{"compound": "bare Ru(0001)", "system": "reaction [C5H7O2]* + Ru(PhEt)(Et-chd) → [C5H7O2]Ru(PhEt)* + Et-chd (Ru(PhEt)(Et-chd) = (1-ethyl-1,4-cyclohexadiene)(ethylbenzene)ruthenium) at a full inhibitor layer of acetylacetone (enol) (bound by Hacac → C5H7O2* + ½ H2; 2.5 per nm²), less one molecule per cell,, 1.57 nm² cell, gas at 10 Pa", "method": "transition-state theory on rev-vdW-DF2//r²SCAN+rVV10", "remark": "not checked against measurements; from a constrained structure, not a true saddle; the constraint may raise the top; the true top may be higher; with estimated vibrations", "Arrhenius activation energy at 250 °C, relative to the adsorbed state [eV]": 2.33, "lg(k/s⁻¹) for the reaction starting from the adsorbed state, 250 °C": -7.4, "log10 γ (γ = reaction probability per collision) at 250 °C": -17.7}
{"compound": "(111) face of TiN with a complete NH adlayer in the bulk-continuation nitrogen sites", "system": "reaction N-H* + MoCl5 → N-MoCl4* + HCl, at a gas pressure of 10 Pa, in a 0.93 nm² simulation cell", "method": "transition-state theory on rev-vdW-DF2//r²SCAN+rVV10", "remark": "this method missed its lab check on sticking probabilities; a lower path may exist; crowded by its periodic images; the adsorbed molecule is an ion", "Arrhenius activation energy at 250 °C, relative to the adsorbed state [eV]": 1.47, "lg(k/s⁻¹) for the reaction starting from the adsorbed state, 250 °C": -2.3}
{"compound": "a-Al2O3 slab with 7.2 surface OH per nm²", "system": "reaction O-H* + Mo(PhEt)2 → O-Mo(PhEt)(PhEt·H)* (Mo(PhEt)2 = bis(ethylbenzene)molybdenum), at a gas pressure of 10 Pa, in a 2.22 nm² simulation cell", "method": "transition-state theory on HSE06-D3(BJ)//r²SCAN+rVV10", "remark": "r2SCAN+rVV10 missed its lab check on sticking probabilities; a lower path may exist; one patch of a glass that a learned potential made; other bonds change too; the slab has a lower form", "Arrhenius activation energy at 250 °C, relative to the adsorbed state [eV]": 1.52, "lg(k/s⁻¹) for the reaction starting from the adsorbed state, 250 °C": -2.7, "log10(k_−1/s⁻¹) for the reverse step at 250 °C": 2.3, "log10(r_fwd / s⁻¹) per site at 250 °C, reverse reaction neglected": -5.6}
{"compound": "methylated amorphous SiO2 as a model for SiOCH, with 2.8 Si–CH3 nm⁻² and 1.4 OH nm⁻²", "system": "reaction O-[C3H9Si]* + MoCl5 → O-MoCl4* + [C3H9Si]Cl at a full inhibitor layer of (dimethylamino)trimethylsilane (bound by SiMe3(NMe2) + H* → SiC3H9* + C2H7N; 0.7 per nm²), at a gas pressure of 10 Pa, in a 1.45 nm² simulation cell", "method": "transition-state theory on rev-vdW-DF2//r²SCAN+rVV10", "remark": "not checked against measurements; one patch of a glass that a learned potential made; the slab may have a lower form; with estimated vibrations", "Arrhenius activation energy at 400 °C, relative to the adsorbed state [eV]": 1.77, "lg(k/s⁻¹) for the reaction starting from the adsorbed state, 400 °C": -1.5, "log10(k_−1/s⁻¹) for the reverse step at 400 °C": -1.3, "log10 γ (γ = reaction probability per collision) at 400 °C": -15.6}
{"compound": "bare Mo(110)", "system": "reaction GaMe3 → GaMe2* + Me* (GaMe3 = trimethylgallium) at a full inhibitor layer of (dimethylamino)trimethylsilane (bound by SiMe3(NMe2) → SiC5H14N* + ½ H2; 2.0 per nm²), 1.54 nm² cell, gas at 10 Pa", "method": "transition-state theory on rev-vdW-DF2//r²SCAN+rVV10", "remark": "not checked against measurements; from a constrained structure, not a true saddle; the inhibitors move aside, over an unknown barrier; the top may be a constrained point on the way into the layer; with estimated vibrations", "Arrhenius activation energy at 250 °C, relative to the adsorbed state [eV]": 0.17, "lg(k/s⁻¹) for the reaction starting from the adsorbed state, 250 °C": 10.4, "log10(k_−1/s⁻¹) for the reverse step at 250 °C": -0.4, "log10(r_fwd / s⁻¹) per site at 250 °C, reverse reaction neglected": 0.9}
{"compound": "amorphous Si3N4 with 4.3 NH2 and 4.3 NH per 100 Å² of surface", "system": "reaction [C4H7O2]* + Ru(tmm)(CO)3 → [C4H7O2]Ru(tmm)(CO)2* + CO (Ru(tmm)(CO)3 = tricarbonyl(trimethylenemethane)ruthenium) at a full inhibitor layer of butanoic acid (bound by nPrCOOH + NH2* → C4H7O2* + NH3; 4.3 per nm²), at a gas pressure of 10 Pa, in a 1.16 nm² simulation cell", "method": "transition-state theory on rev-vdW-DF2//r²SCAN+rVV10", "remark": "not checked against measurements; its edge-sharing tetrahedra may be unusually reactive; one patch of a glass that a learned potential made; the slab has a lower form; with estimated vibrations", "Arrhenius activation energy at 250 °C, relative to the adsorbed state [eV]": 2.38, "lg(k/s⁻¹) for the reaction starting from the adsorbed state, 250 °C": -9.4, "log10(k_−1/s⁻¹) for the reverse step at 250 °C": 12.3, "log10 γ (γ = reaction probability per collision) at 250 °C": -23.2}
{"compound": "bare copper(111)", "system": "reaction PhSH → SPh* + H* (by S-H scission; PhSH = benzenethiol), at a gas pressure of 10 Pa, in a 0.88 nm² simulation cell", "method": "transition-state theory on rev-vdW-DF2//r²SCAN+rVV10", "remark": "this method missed its lab check on sticking probabilities", "Arrhenius activation energy at 250 °C, relative to the adsorbed state [eV]": 0.34, "lg(k/s⁻¹) for the reaction starting from the adsorbed state, 250 °C": 9.6, "log10(k_−1/s⁻¹) for the reverse step at 250 °C": 3.6, "log10 γ (γ = reaction probability per collision) at 250 °C": -0.4}
{"compound": "a-HfO2 slab with 6.7 surface OH per nm²", "system": "reaction O-H* + GaMe3 → O-GaMe2* + CH4 (GaMe3 = trimethylgallium), at a gas pressure of 10 Pa, in a 1.19 nm² simulation cell", "method": "transition-state theory on ωB97M-V//r²SCAN+rVV10", "remark": "r2SCAN+rVV10 missed its lab check on sticking probabilities; one patch of a glass that a learned potential made", "Arrhenius activation energy at 250 °C, relative to the adsorbed state [eV]": 0.65, "lg(k/s⁻¹) for the reaction starting from the adsorbed state, 250 °C": 5.9, "log10(k_−1/s⁻¹) for the reverse step at 250 °C": -6.7, "log10 γ (γ = reaction probability per collision) at 250 °C": -2.3}
{"compound": "4H-SiC(0001) slab with every top-layer silicon atom terminated by one OH group", "system": "reaction OH* + aniline → NHPh* + H2O, at a gas pressure of 10 Pa, in a 0.98 nm² simulation cell", "method": "transition-state theory on r²SCAN+rVV10", "remark": "this method missed its lab check on sticking probabilities; a higher saddle may lie on the way; an unconfirmed saddle; on the hexagonally stacked one of this polytype's two terraces; with estimated vibrations", "Arrhenius activation energy at 250 °C, relative to the adsorbed state [eV]": 3.37, "log₁₀ of the Arrhenius prefactor for the surface reaction starting from the adsorbed state, in s⁻¹, at 250 °C": 12.7, "lg(k/s⁻¹) for the reaction starting from the adsorbed state, 250 °C": -19.8, "log10(k_−1/s⁻¹) for the reverse step at 250 °C": -6.2, "log10 γ (γ = reaction probability per collision) at 250 °C": -31.7}
{"compound": "amorphous Ta2O5 with 4.7 OH per nm²", "system": "reaction C4H9S* + H2 → BuSH + H* at a full inhibitor layer of butanethiol (bound by BuSH + OH* → C4H9S* + H2O; 3.1 per nm²), 1.27 nm² cell, gas at 10 Pa", "method": "transition-state theory on rev-vdW-DF2//r²SCAN+rVV10", "remark": "r2SCAN+rVV10 missed its lab check on layers' densities and losses; one patch of a glass that a learned potential made; the slab has a lower form", "Arrhenius activation energy at 250 °C, relative to the adsorbed state [eV]": 1.15, "lg(k/s⁻¹) for the reaction starting from the adsorbed state, 250 °C": -0.2, "log10(k_−1/s⁻¹) for the reverse step at 250 °C": 9.6, "−kB d ln k_des/d(1/T) of the gaseous product at 250 °C [eV]": 0.60, "decadic logarithm of the rate constant for release of the gaseous product from the surface in s⁻¹ at 250 °C": 12.1, "log10 γ (γ = reaction probability per collision) at 250 °C": -14.3}
{"compound": "bare tungsten(110)", "system": "reaction [C5H14NSi]* + HfCp2Me2 → Me* + [C5H14NSi]Hf(C5H5)2Me* (HfCp2Me2 = bis(cyclopentadienyl)dimethylhafnium) at a full inhibitor layer of (dimethylamino)trimethylsilane (bound by SiMe3(NMe2) → SiC5H14N* + ½ H2; 2.0 per nm²), at a gas pressure of 10 Pa, in a 1.48 nm² simulation cell", "method": "transition-state theory on rev-vdW-DF2//r²SCAN+rVV10", "remark": "not checked against measurements; from a constrained structure, not a true saddle; with estimated vibrations", "Arrhenius activation energy at 250 °C, relative to the adsorbed state [eV]": 1.78, "lg(k/s⁻¹) for the reaction starting from the adsorbed state, 250 °C": -7.2, "log10(r_fwd / s⁻¹) per site at 250 °C, reverse reaction neglected": -16.4}
{"compound": "a-TiO2 slab with 4.1 surface OH per nm²", "system": "reaction O-H* + MoO2Cl2 → O-MoO2Cl* + HCl at a full inhibitor layer of aniline (bound by aniline + OH* → C6H6N* + H2O; 2.7 per nm²), at a gas pressure of 10 Pa, in a 1.46 nm² simulation cell", "method": "transition-state theory on r²SCAN+rVV10", "remark": "not checked against measurements; one patch of a glass that a learned potential made; with estimated vibrations", "Arrhenius activation energy at 400 °C, relative to the adsorbed state [eV]": 0.55, "log₁₀ of the Arrhenius prefactor for the surface reaction starting from the adsorbed state, in s⁻¹, at 400 °C": 13.2, "lg(k/s⁻¹) for the reaction starting from the adsorbed state, 400 °C": 9.1, "log10(k_−1/s⁻¹) for the reverse step at 400 °C": 12.3, "−kB d ln k_des/d(1/T) of the gaseous product at 400 °C [eV]": 0.45, "log10(ν_des / s⁻¹) of the gaseous product at 400 °C": 15.0}